Computed values

| Formula | System | Method | Remark | Atoms-in-molecules (AIM) charge on Mo in the ground state [e] | Atoms-in-molecules (AIM) charge on Mo with the core vacancy present and its charge counted [e] |
|---|---|---|---|---|---|
| clean Mo(110) surface | surface Mo atom (bonded to 10 Mo, and to C and Al of the adsorbate; 0.1 Å above the adsorbate-free surface's top heavy atom) beside the adsorbed product of the step AlMe* → Al* + Me* (earlier: AlMe3 monomer dissociates at its bond to Me, then the fragment gives Me to the face), surface coverage 0.89 nm⁻² | r2SCAN on r2SCAN+rVV10 geometries | the product may have lower forms | 0.21 | -0.26 |